Zr2RuHg (#123)
functional: MN12-SX
calculated energy band gap: 0.0 eV

Ti2GeSi3 (#25)
functional: BEEF-vdW
electronic density of states near the Fermi level (within about 0.2 eV): 0.491 states/eV per atom

Hf2TaS3Te3 (#156)
functional: EV93
electronic density of states near the Fermi level (within about 0.2 eV): 0.464 states/eV per atom

CsKRb2Li4Te4 (I4mm)
functional: r2SCAN+D4
average volume per atom: 32 Å^3/atom

TaPd2 (Cmcm), -0.8% biaxial strain in the (001) plane
functional: MACE-MPA-0 (machine-learned potential)
remark: doubtful
strain-induced change in total energy: 3.045 meV atom⁻¹
mean in-plane stress σ∥ (positive = tensile): -3.839 GPa

Cd2HgZnSe4 (#8), +1.6% biaxial strain in the (001) plane, other dimensions held
functional: rVV10
calculated energy band gap: 0.0 eV

wurtzite MgSe (P63mc), +2% biaxial strain in the (0001) plane
functional: r²SCAN
remark: without LO-TO splitting
top zone-centre optical mode: 283 1/cm

omega-phase titanium, +1.5% uniaxial strain along [0001], other dimensions held
functional: GFN1-xTB (tight binding)
strain-induced change in total energy: 4.541 meV atom⁻¹
uniaxial stress (tension positive): 3.489 GPa